First-principles data

crystal	symmetry	functional	result
Y2(SeO4)3	R-3c	DFT (r2SCAN)	hole eff. mass (ab plane) 12 m_0; c-axis hole effective mass 9.2 m_0
monoclinic sodium copper fluoride (NaCuF₅)	C2/c, #15	DFT (r2SCAN)	c-axis hole effective mass 0.30 m_0; b-axis hole mass mh,b 10 m_0